WC gives Ni7Li3Cu2 intermetallic (Pmm2) (remark: doubtful: it includes the strain energy of another functional's geometry) a ΔE_mix vs. Pmm2 Ni7Cu5 and Pmm2 Ni7Li5 of -24.16 meV per atom.